According to r2SCAN+U, CuNiFeF6 [P42nm, tetragonal] has a r.m.s. amplitude of thermal vibration of Cu along the c-axis at T = 298 K of 0.076 angstrom, a root mean square atomic displacement (Cu, ⊥ c, 298 K) of 0.091 angstrom, a r.m.s. amplitude of thermal vibration of Ni along the c-axis at T = 298 K of 0.076 angstrom, a root mean square atomic displacement (Ni, ⊥ c, 298 K) of 0.083 angstrom, a r.m.s. amplitude of thermal vibration of Fe along the c-axis at T = 298 K of 0.078 angstrom and a root mean square atomic displacement (Fe, ⊥ c, 298 K) of 0.086 angstrom.
According to r²SCAN, Na5Ho4Si4O16F [I-4, tetragonal] has a r.m.s. amplitude of thermal vibration of Na along the c-axis at T = 298 K of 0.155 angstrom, a root mean square atomic displacement (Na, ⊥ c, 298 K) of 0.104 angstrom, a r.m.s. amplitude of thermal vibration of Ho along the c-axis at T = 298 K of 0.068 angstrom, a root mean square atomic displacement (Ho, ⊥ c, 298 K) of 0.064 angstrom, a r.m.s. amplitude of thermal vibration of Si along the c-axis at T = 298 K of 0.060 angstrom and a root mean square atomic displacement (Si, ⊥ c, 298 K) of 0.066 angstrom.
According to r²SCAN, KNO3 phase IV has a K a-axis RMS displacement at 298 K of 0.157 angstrom, an rms vibrational amplitude of K in the b direction at 298 K of 0.136 angstrom, a r.m.s. amplitude of thermal vibration of K along the c-axis at T = 298 K of 0.144 angstrom, a N a-axis RMS displacement at 298 K of 0.133 angstrom, an rms vibrational amplitude of N in the b direction at 298 K of 0.135 angstrom and a r.m.s. amplitude of thermal vibration of N along the c-axis at T = 298 K of 0.132 angstrom.
At the r²SCAN level, Cu2MnGaSe4 [I-42m, tetragonal] shows a r.m.s. amplitude of thermal vibration of Se along the c-axis at T = 298 K of 0.107 angstrom and a root mean square atomic displacement (Se, ⊥ c, 298 K) of 0.107 angstrom.
At the r²SCAN level, YAsP4 [P21/m, monoclinic] shows an Y a-axis RMS displacement at 298 K of 0.089 angstrom, an rms vibrational amplitude of Y in the b direction at 298 K of 0.079 angstrom, a r.m.s. amplitude of thermal vibration of Y along the c-axis at T = 298 K of 0.075 angstrom, an As a-axis RMS displacement at 298 K of 0.089 angstrom, an rms vibrational amplitude of As in the b direction at 298 K of 0.083 angstrom and a r.m.s. amplitude of thermal vibration of As along the c-axis at T = 298 K of 0.084 angstrom.
At the r2SCAN+U level, Mn3V2O8 [Cmce, orthorhombic] shows an O a-axis RMS displacement at 298 K of 0.089 angstrom, an rms vibrational amplitude of O in the b direction at 298 K of 0.088 angstrom and a r.m.s. amplitude of thermal vibration of O along the c-axis at T = 298 K of 0.089 angstrom.
According to r²SCAN, CaCuO2 [P4/mmm] has a r.m.s. amplitude of thermal vibration of Ca along the c-axis at T = 298 K of 0.075 angstrom, a root mean square atomic displacement (Ca, ⊥ c, 298 K) of 0.078 angstrom, a r.m.s. amplitude of thermal vibration of Cu along the c-axis at T = 298 K of 0.088 angstrom, a root mean square atomic displacement (Cu, ⊥ c, 298 K) of 0.057 angstrom, a r.m.s. amplitude of thermal vibration of O along the c-axis at T = 298 K of 0.106 angstrom and a root mean square atomic displacement (O, ⊥ c, 298 K) of 0.076 angstrom.
According to r²SCAN, Ca4Al2Si2O11 [C2] has a Ca a-axis RMS displacement at 298 K of 0.093 angstrom, an rms vibrational amplitude of Ca in the b direction at 298 K of 0.085 angstrom, a r.m.s. amplitude of thermal vibration of Ca along the c-axis at T = 298 K of 0.072 angstrom, an Al a-axis RMS displacement at 298 K of 0.062 angstrom, an rms vibrational amplitude of Al in the b direction at 298 K of 0.060 angstrom and a r.m.s. amplitude of thermal vibration of Al along the c-axis at T = 298 K of 0.061 angstrom.
At the r²SCAN level, Sr6Sc2Al4O15 [C2, monoclinic] shows a Sr a-axis RMS displacement at 298 K of 0.087 angstrom, an rms vibrational amplitude of Sr in the b direction at 298 K of 0.093 angstrom, a r.m.s. amplitude of thermal vibration of Sr along the c-axis at T = 298 K of 0.080 angstrom, a Sc a-axis RMS displacement at 298 K of 0.063 angstrom, an rms vibrational amplitude of Sc in the b direction at 298 K of 0.061 angstrom and a r.m.s. amplitude of thermal vibration of Sc along the c-axis at T = 298 K of 0.074 angstrom.
At the r2SCAN+rVV10 level, CuIn5Se4S4 [P-42m, tetragonal] shows a r.m.s. amplitude of thermal vibration of S along the c-axis at T = 298 K of 0.112 angstrom and a root mean square atomic displacement (S, ⊥ c, 298 K) of 0.127 angstrom.
At the r²SCAN level, Y2Cu2In [P4/mbm, tetragonal] shows a r.m.s. amplitude of thermal vibration of Y along the c-axis at T = 298 K of 0.089 angstrom, a root mean square atomic displacement (Y, ⊥ c, 298 K) of 0.095 angstrom, a r.m.s. amplitude of thermal vibration of Cu along the c-axis at T = 298 K of 0.109 angstrom, a root mean square atomic displacement (Cu, ⊥ c, 298 K) of 0.100 angstrom, a r.m.s. amplitude of thermal vibration of In along the c-axis at T = 298 K of 0.121 angstrom and a root mean square atomic displacement (In, ⊥ c, 298 K) of 0.094 angstrom.
At the r²SCAN level, Dy2CuB8O16 [P21/c] shows a B a-axis RMS displacement at 298 K of 0.063 angstrom, an rms vibrational amplitude of B in the b direction at 298 K of 0.068 angstrom, a r.m.s. amplitude of thermal vibration of B along the c-axis at T = 298 K of 0.080 angstrom, an O a-axis RMS displacement at 298 K of 0.075 angstrom, an rms vibrational amplitude of O in the b direction at 298 K of 0.082 angstrom and a r.m.s. amplitude of thermal vibration of O along the c-axis at T = 298 K of 0.100 angstrom.
According to r2SCAN+rVV10, AlGeTe [R-3m, rhombohedral] has a r.m.s. amplitude of thermal vibration of Al along the c-axis at T = 298 K of 0.122 angstrom, a root mean square atomic displacement (Al, ⊥ c, 298 K) of 0.116 angstrom, a r.m.s. amplitude of thermal vibration of Ge along the c-axis at T = 298 K of 0.115 angstrom, a root mean square atomic displacement (Ge, ⊥ c, 298 K) of 0.109 angstrom, a r.m.s. amplitude of thermal vibration of Te along the c-axis at T = 298 K of 0.132 angstrom and a root mean square atomic displacement (Te, ⊥ c, 298 K) of 0.108 angstrom.
At the r²SCAN level, Ca2InVO6 [P21/c, monoclinic] shows a V a-axis RMS displacement at 298 K of 0.068 angstrom, an rms vibrational amplitude of V in the b direction at 298 K of 0.069 angstrom, a r.m.s. amplitude of thermal vibration of V along the c-axis at T = 298 K of 0.066 angstrom, an O a-axis RMS displacement at 298 K of 0.084 angstrom, an rms vibrational amplitude of O in the b direction at 298 K of 0.083 angstrom and a r.m.s. amplitude of thermal vibration of O along the c-axis at T = 298 K of 0.085 angstrom.
According to r²SCAN, Ag2GaAlO4 [P-3m1, trigonal] has a r.m.s. amplitude of thermal vibration of O along the c-axis at T = 298 K of 0.068 angstrom and a root mean square atomic displacement (O, ⊥ c, 298 K) of 0.071 angstrom.
According to r²SCAN, AlVMoO7 [Pnma, orthorhombic] has an Al a-axis RMS displacement at 298 K of 0.072 angstrom, an rms vibrational amplitude of Al in the b direction at 298 K of 0.074 angstrom, a r.m.s. amplitude of thermal vibration of Al along the c-axis at T = 298 K of 0.077 angstrom, a V a-axis RMS displacement at 298 K of 0.095 angstrom, an rms vibrational amplitude of V in the b direction at 298 K of 0.064 angstrom and a r.m.s. amplitude of thermal vibration of V along the c-axis at T = 298 K of 0.079 angstrom.
According to r2SCAN+rVV10, Cs3CdBr5 [I4/mcm] has a r.m.s. amplitude of thermal vibration of Cs along the c-axis at T = 298 K of 0.201 angstrom, a root mean square atomic displacement (Cs, ⊥ c, 298 K) of 0.172 angstrom, a r.m.s. amplitude of thermal vibration of Cd along the c-axis at T = 298 K of 0.145 angstrom, a root mean square atomic displacement (Cd, ⊥ c, 298 K) of 0.185 angstrom, a r.m.s. amplitude of thermal vibration of Br along the c-axis at T = 298 K of 0.201 angstrom and a root mean square atomic displacement (Br, ⊥ c, 298 K) of 0.197 angstrom.
According to r²SCAN, LaScS3 [Pnma] has a La a-axis RMS displacement at 298 K of 0.104 angstrom, an rms vibrational amplitude of La in the b direction at 298 K of 0.073 angstrom, a r.m.s. amplitude of thermal vibration of La along the c-axis at T = 298 K of 0.088 angstrom, a Sc a-axis RMS displacement at 298 K of 0.091 angstrom, an rms vibrational amplitude of Sc in the b direction at 298 K of 0.085 angstrom and a r.m.s. amplitude of thermal vibration of Sc along the c-axis at T = 298 K of 0.080 angstrom.
At the r2SCAN+rVV10 level, Sn(SCN)F [Pnma, orthorhombic] shows a N a-axis RMS displacement at 298 K of 0.181 angstrom, an rms vibrational amplitude of N in the b direction at 298 K of 0.223 angstrom, a r.m.s. amplitude of thermal vibration of N along the c-axis at T = 298 K of 0.203 angstrom, a S a-axis RMS displacement at 298 K of 0.161 angstrom, an rms vibrational amplitude of S in the b direction at 298 K of 0.189 angstrom and a r.m.s. amplitude of thermal vibration of S along the c-axis at T = 298 K of 0.160 angstrom.
At the r2SCAN+U level, Ba3Co2RuO9 [Cm, monoclinic] shows a Ru a-axis RMS displacement at 298 K of 0.060 angstrom, an rms vibrational amplitude of Ru in the b direction at 298 K of 0.060 angstrom, a r.m.s. amplitude of thermal vibration of Ru along the c-axis at T = 298 K of 0.056 angstrom, an O a-axis RMS displacement at 298 K of 0.087 angstrom, an rms vibrational amplitude of O in the b direction at 298 K of 0.087 angstrom and a r.m.s. amplitude of thermal vibration of O along the c-axis at T = 298 K of 0.088 angstrom.
At the r2SCAN+rVV10 level, CuAu-type InGaAs2 shows a r.m.s. amplitude of thermal vibration of In along the c-axis at T = 298 K of 0.103 angstrom, a root mean square atomic displacement (In, ⊥ c, 298 K) of 0.105 angstrom, a r.m.s. amplitude of thermal vibration of Ga along the c-axis at T = 298 K of 0.101 angstrom, a root mean square atomic displacement (Ga, ⊥ c, 298 K) of 0.101 angstrom, a r.m.s. amplitude of thermal vibration of As along the c-axis at T = 298 K of 0.094 angstrom and a root mean square atomic displacement (As, ⊥ c, 298 K) of 0.095 angstrom.
According to r²SCAN, LiPdAlF6 [P-31c, trigonal] has a r.m.s. amplitude of thermal vibration of F along the c-axis at T = 298 K of 0.103 angstrom and a root mean square atomic displacement (F, ⊥ c, 298 K) of 0.095 angstrom.
According to r2SCAN+rVV10, Na2HPO3·5H2O [Pmn21] has a P a-axis RMS displacement at 298 K of 0.125 angstrom, an rms vibrational amplitude of P in the b direction at 298 K of 0.104 angstrom, a r.m.s. amplitude of thermal vibration of P along the c-axis at T = 298 K of 0.117 angstrom, an O a-axis RMS displacement at 298 K of 0.153 angstrom, an rms vibrational amplitude of O in the b direction at 298 K of 0.135 angstrom and a r.m.s. amplitude of thermal vibration of O along the c-axis at T = 298 K of 0.158 angstrom.
At the r2SCAN+U level, MoF3 [R-3c, rhombohedral] shows a r.m.s. amplitude of thermal vibration of Mo along the c-axis at T = 298 K of 0.094 angstrom, a root mean square atomic displacement (Mo, ⊥ c, 298 K) of 0.106 angstrom, a r.m.s. amplitude of thermal vibration of F along the c-axis at T = 298 K of 0.136 angstrom and a root mean square atomic displacement (F, ⊥ c, 298 K) of 0.134 angstrom.
At the r²SCAN level, Li10Zn4O9 [P42/nmc, tetragonal] shows a r.m.s. amplitude of thermal vibration of Li along the c-axis at T = 298 K of 0.095 angstrom, a root mean square atomic displacement (Li, ⊥ c, 298 K) of 0.101 angstrom, a r.m.s. amplitude of thermal vibration of Zn along the c-axis at T = 298 K of 0.085 angstrom, a root mean square atomic displacement (Zn, ⊥ c, 298 K) of 0.076 angstrom, a r.m.s. amplitude of thermal vibration of O along the c-axis at T = 298 K of 0.077 angstrom and a root mean square atomic displacement (O, ⊥ c, 298 K) of 0.078 angstrom.
According to r²SCAN, KLiPO3F·H2O [P21/c, monoclinic] has a H a-axis RMS displacement at 298 K of 0.191 angstrom, an rms vibrational amplitude of H in the b direction at 298 K of 0.180 angstrom, a r.m.s. amplitude of thermal vibration of H along the c-axis at T = 298 K of 0.172 angstrom, a P a-axis RMS displacement at 298 K of 0.111 angstrom, an rms vibrational amplitude of P in the b direction at 298 K of 0.103 angstrom and a r.m.s. amplitude of thermal vibration of P along the c-axis at T = 298 K of 0.108 angstrom.
According to r²SCAN, RbNH2SO3 [Pbca, orthorhombic] has a H a-axis RMS displacement at 298 K of 0.194 angstrom, an rms vibrational amplitude of H in the b direction at 298 K of 0.185 angstrom, a r.m.s. amplitude of thermal vibration of H along the c-axis at T = 298 K of 0.208 angstrom, a S a-axis RMS displacement at 298 K of 0.115 angstrom, an rms vibrational amplitude of S in the b direction at 298 K of 0.128 angstrom and a r.m.s. amplitude of thermal vibration of S along the c-axis at T = 298 K of 0.124 angstrom.
At the r2SCAN+rVV10 level, K2CuTaSe4 [Fddd, orthorhombic] shows a K a-axis RMS displacement at 298 K of 0.171 angstrom, an rms vibrational amplitude of K in the b direction at 298 K of 0.173 angstrom, a r.m.s. amplitude of thermal vibration of K along the c-axis at T = 298 K of 0.175 angstrom, a Cu a-axis RMS displacement at 298 K of 0.110 angstrom, an rms vibrational amplitude of Cu in the b direction at 298 K of 0.161 angstrom and a r.m.s. amplitude of thermal vibration of Cu along the c-axis at T = 298 K of 0.172 angstrom.
At the r2SCAN+U level, LaFe3(BO3)4 [R32] shows a r.m.s. amplitude of thermal vibration of La along the c-axis at T = 298 K of 0.090 angstrom, a root mean square atomic displacement (La, ⊥ c, 298 K) of 0.088 angstrom, a r.m.s. amplitude of thermal vibration of Fe along the c-axis at T = 298 K of 0.072 angstrom, a root mean square atomic displacement (Fe, ⊥ c, 298 K) of 0.068 angstrom, a r.m.s. amplitude of thermal vibration of B along the c-axis at T = 298 K of 0.081 angstrom and a root mean square atomic displacement (B, ⊥ c, 298 K) of 0.069 angstrom.
At the r2SCAN+U level, CeMn(AsO4)2 [I-4m2] shows a r.m.s. amplitude of thermal vibration of O along the c-axis at T = 298 K of 0.096 angstrom and a root mean square atomic displacement (O, ⊥ c, 298 K) of 0.112 angstrom.
According to r²SCAN, Co6GaAl5 [Cmmm, orthorhombic] has a Co a-axis RMS displacement at 298 K of 0.059 angstrom, an rms vibrational amplitude of Co in the b direction at 298 K of 0.059 angstrom, a r.m.s. amplitude of thermal vibration of Co along the c-axis at T = 298 K of 0.058 angstrom, a Ga a-axis RMS displacement at 298 K of 0.061 angstrom, an rms vibrational amplitude of Ga in the b direction at 298 K of 0.061 angstrom and a r.m.s. amplitude of thermal vibration of Ga along the c-axis at T = 298 K of 0.059 angstrom.
At the r²SCAN level, Mg3CdO4 [Pmmm, orthorhombic] shows an O a-axis RMS displacement at 298 K of 0.074 angstrom, an rms vibrational amplitude of O in the b direction at 298 K of 0.074 angstrom and a r.m.s. amplitude of thermal vibration of O along the c-axis at T = 298 K of 0.073 angstrom.